DFT results

cubic Zn6Si2NF (No. 225)
functional: HSE06
theoretical E_gap: 0.00 eV

Hf2ZrCr3N6 (P-62m)
functional: PET-OMat-S (machine-learned potential)
c44: 156.1 GPa
Poisson's ratio (Hill): 0.280
speed of sound (longitudinal, polycrystalline): 7.217 km s⁻¹
shear sound speed (polycrystalline): 3.987 km s⁻¹
elastic Debye temperature θD: 615.8 K

tetragonal Au3Ni12Co (No. 123), keeping the CoNi12Cu3 lattice
functional: r2SCAN
c13: 288.4 GPa
c33: 434.3 GPa
c44: 164.1 GPa
maximum atom-resolved spin moment: 2.030 Bohr magnetons
Poisson's ratio (Hill): 0.342
speed of sound (longitudinal, polycrystalline): 6.125 km s⁻¹

rhombohedral In3MgCa4 (No. 166)
functional: HSE06
theoretical E_gap: 0.00 eV

monoclinic Ir4Zr4Si3Ge (No. 6), -1.5% uniaxial strain parallel to [100]
functional: HSE06
D(E) averaged from about 0.4 eV below to about 0.4 eV above EF: 0.424 states/eV per atom
strain-induced change in total energy: 3.246 meV atom⁻¹
tension-positive uniaxial stress: -4.248 GPa

triclinic Si4AsN3O2 (No. 1), P1 configuration, 42% heteroatomic pairs
functional: SCAN
remark: doubtful: it includes the strain energy of another functional's geometry
total energy with respect to the P1 configuration with 54% unlike-atom pairs: -27.01 meV atom⁻¹

Ru2In3Pb (Pmma)
functional: r2SCAN+SOC
D(E) averaged from about 0.4 eV below to about 0.4 eV above EF: 0.547 states/eV per atom
energy relative to the ordered Fmmm structure: 4.113 meV atom⁻¹

tetragonal Sn2AgCa (No. 129)
functional: PBEsol
density: 6.715 g/cm3
average nearest-neighbor distance ⟨dNN⟩: 3.024 Å
a: 4.493 Å
lattice parameter c: 9.441 Å
first-shell ⟨d⟩ at the Sn site: 3.261 Å

monoclinic SbSe2 (No. 12)
functional: DD-RSH-CAM
theoretical E_gap: 1.06 eV

rhombohedral Hg2Mg2S3Te (No. 160)
functional: r2SCAN
K0: 52 GPa

trigonal Sc2YS3 (No. 164)
functional: SCAN+rVV10
remark: doubtful: it includes the strain energy of another functional's geometry
formation energy from the elements: -2.22 eV per atom

triclinic ZrTeSe (No. 1), P1 configuration, 54% heteroatomic pairs
functional: PET-MAD-S 1.6 (machine-learned potential)
mean atomic volume: 24.9 Å^3/atom

cubic IrSrBa2S6 (No. 225)
functional: LDA
remark: doubtful: a missing or small moment may come from starting with too little spin, or none
D(E) averaged from about 0.2 eV below to about 0.2 eV above EF: 1.324 states/eV per atom

orthorhombic Al2Ga2ZnMgO8 (No. 44), -0.5% (001) biaxial strain
functional: HSE06
mean atomic volume: 9.9 Å^3/atom

monoclinic MnS6F2 (No. 12)
functional: OFR2
magnetic moment: 0.56 Bohr magnetons per atom

tetragonal GaRh2Mn (No. 139)
functional: PBEsol
mean atomic volume: 13.3 Å^3/atom